DFT results

Task: estimate the GGA-PBEsol result for Zn2InAl3O8 (Cm).
Answer: average distance from the In site to its 5 nearest neighbors 2.073 Å

Task: estimate the GGA-PBEsol result for Au1 In1 S3 (C2/c, no. 15).
Answer: average distance from the In site to its 5 nearest neighbors 2.650 Å